{"formula": "W4AlGe", "sg": "I422", "xc": "PET-OMAD-S (machine-learned potential)", "remark": "without LO-TO splitting", "top zone-centre optical mode [1/cm]": 482}
{"formula": "ZrTi3N2", "sg": "Imma", "case": "pressurized to 4 GPa", "xc": "DFT-PBEsol", "remark": "without LO-TO splitting", "top zone-centre optical mode [1/cm]": 654}
{"formula": "Ti2Pb", "sg": "P63/mmc", "xc": "DFT (LDA)", "remark": "without LO-TO splitting", "top zone-centre optical mode [1/cm]": 277}
{"formula": "SrSnO3", "sg": "Imma", "case": "shear strain of +6.75% between the [001] and [100] directions", "xc": "r2SCAN+D3(BJ)-ATM", "remark": "without LO-TO splitting", "top zone-centre optical mode [1/cm]": 777}
{"formula": "Nb3W2V", "sg": "P4/mmm", "xc": "DFT-HSE06", "remark": "without LO-TO splitting", "top zone-centre optical mode [1/cm]": 254}
{"formula": "Al2GeO", "sg": "I-42d", "xc": "PET-OMAD-S (machine-learned potential)", "remark": "without LO-TO splitting", "top zone-centre optical mode [1/cm]": 441}
{"formula": "Ag10InSn", "sg": "C2/m", "case": "-1.5% biaxial strain parallel to (001)", "xc": "PET-OMat-S (machine-learned potential)", "remark": "without LO-TO splitting", "top zone-centre optical mode [1/cm]": 152}
{"formula": "SrNb2O6", "sg": "C2/m", "xc": "DFT-r2SCAN", "remark": "without LO-TO splitting", "top zone-centre optical mode [1/cm]": 858}
{"formula": "InGaSSe2", "sg": "Cc", "case": "-1.5% biaxial strain parallel to (010)", "xc": "r2SCAN+D3(BJ)", "remark": "without LO-TO splitting", "top zone-centre optical mode [1/cm]": 386}
{"formula": "Heusler TiCo2Al", "sg": "Fm-3m", "case": "uniaxial [110] strain of +1%", "xc": "EAM (force field)", "remark": "without LO-TO splitting", "top zone-centre optical mode [1/cm]": 281}
{"formula": "NiCu2Sn4", "sg": "C2/m", "case": "uniaxial [001] strain of -1%", "xc": "DFT-r2SCAN", "remark": "without LO-TO splitting", "top zone-centre optical mode [1/cm]": 233}
{"formula": "LaBiO4", "sg": "I41/a", "xc": "SevenNet-l3i5 (machine-learned potential)", "remark": "without LO-TO splitting", "top zone-centre optical mode [1/cm]": 603}
{"formula": "SrYScTe4", "sg": "P2/m", "case": "+2.4% biaxial strain parallel to (001), zero out-of-plane strain", "xc": "DFT-HSE06", "remark": "without LO-TO splitting", "top zone-centre optical mode [1/cm]": 219}
{"formula": "dehydroxylated pyrophyllite (Al2Si4O11)", "case": "uniaxial [010] strain of +0.75%", "xc": "HSE06+D3(BJ)", "remark": "without LO-TO splitting", "top zone-centre optical mode [1/cm]": 1148}
{"formula": "Cs2Li3I5", "sg": "C2/m", "case": "at 4 GPa", "xc": "DFT-r2SCAN", "remark": "without LO-TO splitting", "top zone-centre optical mode [1/cm]": 372}
{"formula": "B5N4Sb", "sg": "I-4", "xc": "PET-OMAD-S (machine-learned potential)", "remark": "without LO-TO splitting", "top zone-centre optical mode [1/cm]": 998}
{"formula": "Cd4S3Te", "sg": "Cm", "case": "uniaxial [100] strain of -0.5%", "xc": "PET-OMAD-S (machine-learned potential)", "remark": "without LO-TO splitting", "top zone-centre optical mode [1/cm]": 278}
{"formula": "BaAu2InS4", "sg": "I222", "xc": "PET-OMat-S (machine-learned potential)", "remark": "without LO-TO splitting", "top zone-centre optical mode [1/cm]": 309}
{"formula": "WMo4", "sg": "C2/m", "xc": "DFT-r2SCAN", "remark": "without LO-TO splitting", "top zone-centre optical mode [1/cm]": 251}
{"formula": "Au3AsTe4", "sg": "I-42m", "case": "+2.25% biaxial strain parallel to (001)", "xc": "DFT-r2SCAN", "remark": "without LO-TO splitting", "top zone-centre optical mode [1/cm]": 167}
{"formula": "Pt3ZnGa2", "sg": "P4/mmm", "xc": "DFT-r2SCAN", "remark": "without LO-TO splitting", "top zone-centre optical mode [1/cm]": 196}
{"formula": "Ag2CuSiTe4", "sg": "I-42m", "xc": "DFT-r2SCAN", "remark": "without LO-TO splitting", "top zone-centre optical mode [1/cm]": 320}
{"formula": "Ag2CuTaTe4", "sg": "P-42m", "case": "pressurized to 6 GPa", "xc": "DFT-r2SCAN", "remark": "without LO-TO splitting", "top zone-centre optical mode [1/cm]": 223}
{"formula": "NiAlGe", "sg": "F-43m", "case": "pressurized to 16 GPa", "xc": "AM05", "remark": "without LO-TO splitting", "top zone-centre optical mode [1/cm]": 357}